Computed values

| crystal | symmetry | functional | other spins edge below the valence band top [eV] | other spins edge above the conduction band bottom [eV] |
|---|---|---|---|---|
| MgCr<sub>3</sub>(SO<sub>4</sub>)<sub>6</sub> | No. 146 | r2SCAN+U | 0.55 | 2.96 |
| Li<sub>4</sub>(O<sub>2</sub>)<sub>9</sub> | No. 14 | DFT (r2SCAN) | 0.54 | 5.50 |
| InRuI<sub>6</sub> | No. 5 | r2SCAN+rVV10 | 0.22 | 1.16 |
| C<sub>3</sub>H<sub>9</sub>Cl<sub>2</sub>CuNO<sub>2</sub> | No. 14 | r2SCAN+rVV10 | 0.19 | 3.16 |
| SrNpBr<sub>6</sub> | No. 148 | r2SCAN+U | 0.24 | 0.86 |
| Cs<sub>3</sub>MnF<sub>6</sub> | No. 139 | r2SCAN+U | 2.36 | 2.01 |
| Cs<sub>2</sub>Br<sub>3</sub>Cl<sub>6</sub> | No. 15 | r2SCAN+rVV10 | 0.05 | 2.35 |
| CaCu<sub>3</sub>(P<sub>2</sub>O<sub>7</sub>)<sub>2</sub> | No. 14 | r2SCAN+U | 0.11 | 0.44 |
| CuTi(PO4)2 | P1 | r2SCAN+U | 0.37 | 1.55 |
| K3LaNp2Te6 | C2/m | r2SCAN+rVV10 | 0.91 | 0.30 |
| Na<sub>3</sub>UV<sub>2</sub>S<sub>6</sub> | No. 12 | DFT (r2SCAN) | 1.66 | 0.59 |
| CsRb2NpF8 | I-4m2 | r2SCAN+U | 1.03 | 1.32 |
| Fe<sub>2</sub>OsBr<sub>8</sub> | No. 12 | r2SCAN+U+rVV10 | 0.36 | 1.48 |
| YCrS<sub>3</sub> | No. 62 | DFT (r2SCAN) | 0.02 | 0.86 |
| UH2Cl2 | R-3m | r2SCAN+rVV10 | 1.50 | 0.89 |
| CePaMoO<sub>6</sub> | No. 163 | r2SCAN+U | 1.31 | 0.25 |
| Cu<sub>2</sub>Fe<sub>3</sub>Nb(PO<sub>4</sub>)<sub>6</sub> | No. 1 | r2SCAN+U | 0.06 | 0.43 |
| BaV(PO<sub>4</sub>)<sub>2</sub> | No. 2 | r2SCAN+U | 1.07 | 0.80 |
| Nb<sub>2</sub>F<sub>13</sub> | No. 2 | r2SCAN+rVV10 | 0.00 | 3.39 |
| K<sub>4</sub>CrS<sub>4</sub> | No. 137 | r2SCAN+rVV10 | 0.88 | 0.84 |
| C24H24FeN6O2S2 | P-1 | r2SCAN+rVV10 | 1.39 | 0.03 |
| Tl<sub>2</sub>HgNpBr<sub>6</sub> | No. 146 | r2SCAN+U | 0.06 | 0.78 |
| Ba<sub>2</sub>PuO<sub>2</sub>(PO<sub>4</sub>)<sub>2</sub> | No. 12 | r2SCAN+U | 0.05 | 0.33 |
| CuMnBr6 | C2/m | r2SCAN+U+rVV10 | 0.02 | 2.38 |
| GdCoTeO6 | P-31c | r2SCAN+U | 0.03 | 0.04 |
| Tl2MgNp3O12 | P-1 | r2SCAN+U | 0.11 | 0.01 |
| RbMn(CN)<sub>3</sub> | No. 14 | DFT (r2SCAN) | 0.73 | 2.25 |
| NaCeBe<sub>2</sub>H<sub>8</sub> | No. 148 | DFT (r2SCAN) | 2.17 | 0.61 |
| lithium hypomanganate (Li<sub>3</sub>MnO<sub>4</sub>) | No. 31 | r2SCAN+U | 1.24 | 0.90 |
| KVCl<sub>5</sub> | No. 44 | r2SCAN+U+rVV10 | 0.39 | 0.76 |
| K<sub>4</sub>Eu<sub>2</sub>UGe<sub>4</sub>O<sub>16</sub> | No. 2 | DFT (r2SCAN) | 0.49 | 1.24 |
| vanadium(IV) oxyfluoride (VOF<sub>2</sub>) | No. 1 | r2SCAN+U | 0.22 | 0.07 |